formula & space group & system & method & remark & result & experiment \\
\hline
Pt$_{5}$SeZn & P4/mmm, No. 123 & - & SevenNet-l3i5 (machine-learned potential) & without LO-TO splitting & highest phonon wavenumber at q = 0 (without LO–TO splitting) 186 cm^-1 & - \\
In$_2$AlGaTe$_4$ & Cm & - & r2SCAN & - & average electron effective mass 0.39 m0 & - \\
BiInO$_{2}$Sc & I4mm, No. 107 & (001) biaxial strain, ε = -1.2% & r2SCAN & - & lowest Γ-point phonon frequency excluding acoustic modes (imaginary reported as negative) -25.91 cm^-1 & - \\
GePbSi$_{8}$ & R3m, No. 160 & - & PBEsol & - & heat of formation 0.1 eV/atom & - \\
AsCaCdSbSr & Cmc2$_{1}$, No. 36 & ε_[100] = +1%, uniaxial & HSE06 & - & cell volume per atom 30 Å^3/atom & - \\
Be$_{5}$Sc & P6/mmm, No. 191 & - & r2SCAN & - & bulk modulus K 111 GPa & - \\
BaCa4O5 & C2/m & - & WC & doubtful: it includes the strain energy of another functional's geometry & heat of formation -2.9 eV/atom & - \\
As$_{3}$O$_{2}$S$_{3}$ & I4/mmm, No. 139 & - & r²SCAN+D3(BJ) & - & lowest Γ-point phonon frequency excluding acoustic modes (imaginary reported as negative) -287.9 cm^-1 & - \\
ordered WSi$_{0.5}$Ge$_{0.5}$ & Cmmm, No. 65 & - & HSE06 & - & average DOS within approximately ±0.2 eV of the Fermi level 0.539 states/eV per atom; Fermi velocity averaged over the Fermi surface 8.049 10⁵ m/s & - \\
indium oxide fluoride (InOF) & P2$_{1}$/c, No. 14 & - & r2SCAN & - & density ρ 6.594 g/cc; average nearest-neighbour interatomic distance 2.134 Å; lattice constant a 5.154 Å; unit cell dimension b 5.381 Å; unit-cell parameter c 5.472 Å; interaxial angle β in the conventional cell 96.05 degrees & InOF (Fddd): density = 6.6 g/cm³ \\
Hf8Ag2CuNi & I4/mmm & - & SevenNet-l3i5 (machine-learned potential) & - & polycrystalline shear modulus in the Voigt-Reuss-Hill approximation 28.06 GPa; E$_{VRH}$ 77.87 GPa; maximum zone-centre vibrational frequency of the computational cell 156.5 cm^-1; Hill-averaged Poisson ratio 0.388; polycrystalline longitudinal sound velocity 3.494 km s⁻¹; transverse wave speed c$_{T}$ in a polycrystalline solid 1.498 km s⁻¹ & - \\
HgSeTe$_{3}$Zn$_{3}$ & Pmm2, No. 25 & shear strain of +3.38% between the [100] and [010] directions & r2SCAN & without LO-TO splitting & highest phonon wavenumber at q = 0 (without LO–TO splitting) 191 cm^-1 & - \\